Q: What does RPBE//r2SCAN+rVV10 give for the reaction Al (adatom) + Ge (top layer) → Al (top layer) + Ge (adatom) (an adatom's exchange into the top layer) on clean Ge(001)-2x1 (cell cross-section 2.56 nm² parallel to the surface) (remark: not checked against measurements)?
A: The reaction energy is -0.05 eV and the reaction energy (to the product, at the best site found) is -0.06 eV.

Task: estimate the rev-vdW-DF2 result for Al(N(CH3)2)3Br/Al3Sc(111) (Al/Sc termination).
Answer: shortest bond from adsorbate N to surface Al 2.11 Å, Al-Br bond length within the adsorbate 2.32 Å, Al-N bond length within the adsorbate 1.93 Å and C-N bond length within the adsorbate 1.49 Å

Task: estimate the r²SCAN result for GaN (gallium nitride) (space group P63mc, hexagonal) (hexagonal wurtzite, shear plane (0001), shear direction [2-1-10], cell otherwise free to deform).
Answer: true shear stress (at 1.4% shear strain) 1.34 GPa, true shear stress (at 3.5% shear strain) 3.36 GPa, true shear stress (at 7% shear strain) 6.63 GPa, true shear stress (at 10.5% shear strain) 9.73 GPa, true shear stress (at 14% shear strain) 12.6 GPa and true shear stress (at 17.5% shear strain) 15.0 GPa

Task: estimate the rev-vdW-DF2//r2SCAN+rVV10 result for the reaction N-TaCl4* + NH3 → N-TaCl3(NH2)* + HCl (co-reactant's ligand exchange; following N-H* + TaCl5 → N-TaCl4* + HCl; the grafted Ta is bonded to one N of the surface; one surface proton has also moved) on β-Si3N4(0001) with 6.0 surface NH2 and 6.0 surface NH species per square nanometre (cell cross-section 1.50 nm² parallel to the surface) (remark: not checked against measurements).
Answer: adsorption energy before reaction (negative if bound) -0.81 eV and reaction energy (from the separated reactants to the separated products, at the best site found) 0.85 eV

Task: estimate the PBEsol ΔSCF on r2SCAN geometries result for the Ge–S complex (Ge(Si)–S(O)) in alpha-quartz SiO2 (space group P3221, trigonal) (charge 0, atom: S with 1 Si at 2.08 Å and 1 Ge at 2.14 Å, part of the defect) (remark: such values missed their lab check, which had only other elements).
Answer: core-level S 2p binding-energy shift (relative to S on O's site at charge 0) 0.32 eV

Task: estimate the r²SCAN result for slip by [010] on (001) in TiAl3 intermetallic (space group I4/mmm, tetragonal) (slip between atomic layers separated by 2.14 Å).
Answer: slip vector length 3.825 Å

Task: estimate the RPBE on rescaled PBEsol geometries result for the step along [001] on the (110) surface of NiAl intermetallic (space group Pm-3m, cubic) (unreconstructed single-layer step, vicinal (210) surface, terrace width 6.1 Å, second most stable edge termination in PBEsol at mid-range chemical potentials, lowest-coordinated atom Ni (CN 8), deficit of 0.5 Al atoms per period relative to bulk and terraces) (remark: such dipoles came out smaller than the few measured ones).
Answer: step dipole moment per period (positive if it lowers the work function) 0.115 D

Task: estimate the r²SCAN result for an In atom (neighbours O at 2.12, 2.13, 2.21, 2.25, 2.25 and 2.35 Å; nearest metal Zn at 2.87 Å; 4.93 Å from the defect) at an O vacancy (charge +1; the missing O was bonded to 1 In, 1 Ga and 1 Zn; nearest metals Ga at 1.8 Å, In at 2.3 Å, Zn at 2.6 Å, Ga at 3.4 Å and Zn at 3.5 Å) in amorphous indium gallium zinc oxide with an atomic ratio of In:Ga:Zn = 2:1:1 (remark: not checked against measurements; a learned potential made the glass; it may ionize in a larger cell; this method's Ga and In couplings were 30 to 70% too small in two measured radicals; the isotropic part lacks core polarization; this form is never the stable one in HSE06).
Answer: isotropic ¹¹⁵In hyperfine coupling 128 MHz, principal ¹¹⁵In hyperfine value (smallest in size) 125 MHz, principal ¹¹⁵In hyperfine value (middle in size) 125 MHz and principal ¹¹⁵In hyperfine value (largest in size) 134 MHz